Calculated properties

Compound, Space group, Case, Method, Remark, Result
V3Mn2Fe, P4/mmm, "Cr substituting for Mn, 1 in 8", r2SCAN, doubtful, "cell parameter a 2.975 Å; c 8.942 Å; ⟨dNN⟩ (dopant site, 8-fold coordination) 2.582 Å; relative change in volume per atom -0.919 %"
monoclinic InGa3N3As, Cm, "(010) surface plane, 3.5 Å film", r2SCAN, -, CBM depth below vacuum 3.29 eV
L10 AuCu, P4/mmm, "Ag_Au, 25% Ag", LDA (VWN), -, D(E) averaged from about 0.4 eV below to about 0.4 eV above EF 0.303 states/eV per atom
BaZnIn, C2/m, "(010) surface, 10.0 Å film", PET-OMat-S (machine-learned potential), -, surface energy γ 0.49 J/m2